Compound; Symmetry; System; Method; Remark; Electron affinity [eV]
Cs4BeP2 (cesium beryllium phosphide); R-3m; (11-20) surface, film thickness 9.0 Å; r²SCAN; -; 1.5
AsP; R-3m; sheet, 1 layer; PBEsol+D3; doubtful; 3.6
CuScSSe; C2/m; (100) surface, film thickness 12.4 Å; HSE06; -; 3.5
cubic BaF2; Fm-3m; (110) surface, film thickness 10.9 Å; LDA; -; 1.1
VO2 (vanadium oxide); Cmcm; (110) surface, film thickness 14.0 Å; HSE06; -; 3.6
HgP2; Pna21; (100) surface, 4.9 Å film; LDA; -; 3.3
ScSbO4; P2_1/c; (001) surface, film thickness 5.3 Å; GGA-PBEsol; -; 4.8
In2GaPSb2; P3m1; (11-20) surface, 8.7 Å film; WC; -; 3.8
HgTeSe2; C2/m; 2D sheet, 2 monolayers; LDA; -; 4.4
SrCuBi intermetallic; P-6m2; (11-20) surface, film thickness 9.1 Å; r²SCAN; -; 3.2
Na5Cl4Br; C2/m; (010) surface, 4.0 Å film; PBEsol+D3(BJ); -; 2.0
CaZnO2; Pnma; (001) surface, 10.7 Å film; TM; -; 4.1
CsNiI3 (cesium nickel iodide); P6_3/mmc; (10-10) surface, film thickness 20.5 Å; MS-PBEl; not the ground state; 3.5
Hf2S3Se; -; 2D sheet; TASK; -; 4.6
K2W2O7; P21/c; (010) surface, 20.6 Å film; HSE06; -; 2.7
LuAgTe2 (lutetium silver telluride); P-42_1m; (100) surface, film thickness 10.3 Å; r²SCAN+SOC; -; 4.5